Simulation summary

Compound  Space group  Case  measured  Method  Remark  Result
NbSeTe  -  freestanding sheet, cell parameters taken from ReSeTe  -  DFT (PBEsol)  -  average nearest-neighbor distance 2.652 Å; thickness between the outermost atoms 3.980 Å; mean bond length between the Nb site and its 8 nearest neighbours 2.828 Å
TiTe2  -  sheet  -  DFT (PBEsol)  -  calculated energy band gap 0.0 eV
CHf2Si  P4/mmm  -  -  DFT (PBE)  -  single-crystal elastic constant C13 56.21 GPa; single-crystal elastic constant C33 344.4 GPa; single-crystal elastic constant C44 69.14 GPa; Poisson's ratio νH in the Hill approximation 0.243; polycrystalline P-wave velocity 5.218 km/s; transverse wave speed cT in a polycrystalline solid 3.040 km/s
AlFeLa2O6  R-3  under uniaxial strain of +2.4% in the [1-100] direction  -  DFT (PBEsol)  doubtful  me* 2.08 mₑ
GeO8Si3  P321  P321 ordering, 12% unlike pairs  -  MACE-MPA-0+D3(BJ) (machine-learned potential)  -  energy difference ΔE with respect to the P3 ordered configuration -2.665 meV per atom
CuH2KO2  C2  -  -  PW91  -  atomic volume 15 Å^3/atom
HfO8TiZr2  P2/m  -  -  RPBE  -  me* 1.29 mₑ
Co3Ni2Pd  P3m1  -  -  DFT (PBEsol)  -  atomic volume 11 Å^3/atom
alpha-quartz O2Si  -  -  band gap = 9.0 eV (quartz, approximate)  PBE0  -  calculated energy band gap 8.3 eV
GeN2Zn  P2_1/c  -  -  DFT-LDA  doubtful: it includes the strain energy of another functional's geometry  total-energy difference E − E_Pna21 84.34 meV per atom
BaAu4Bi2  R-3m  -2% biaxial strain in the (0001) plane  -  DFT (PBE)  -  atomic volume 28 Å^3/atom
Al  P6/mmm  -  -  RPBE  doubtful: it includes the strain energy of another functional's geometry  energy relative to fcc 121.3 meV per atom
NaH  Fm-3m  -  -  r²SCAN+D3(BJ)-ATM  -  static dielectric constant ε0 8
Cu2La  P6/mmm  -  -  PBEsol+SOC  -  electronic density of states near the Fermi level (within about 0.2 eV) 0.607 states/eV per atom; mean magnitude of the group velocity on the Fermi surface 5.395 10⁵ m/s
Al3RhRu2  P-3m1  cell parameters taken from RhNi2Al3  -  DFT (PBE)  -  c-axis resistivity–mean free path product 9.598 10⁻¹⁶ Ω m²
WSe3  Pm-3m  -  -  RPBE  -  calculated energy band gap 0.0 eV